Computed values

r2SCAN+rVV10 gives one S atom on free-standing monolayer 1H-WS2 with two S vacancies, one in each face and as close as they can be (where it lands) a distance from the sheet's mid-plane of 1.66 Å, a Bader charge of S of -0.72 e, a magnetic moment in the PAW sphere of S of 0.00 μB, a shortest distance from the guest S to the sheet's W of 2.38 Å, a largest displacement of an atom of the sheet of 0.14 Å and a net spin moment of 0.00 μB.
r2SCAN+rVV10 gives a single V atom adsorbed on a free-standing 1H-MoS2 monolayer containing one substitutional Nb at one Mo site (at the transition state for passing through) a distance from the sheet's mid-plane of 0.54 Å, a Bader charge of V of 1.12 e, a Hirshfeld moment of V of 0.19 μB, a net spin moment of 0.0 μB, a shortest V-S distance of 2.18 Å and a shortest V-Mo distance of 2.22 Å.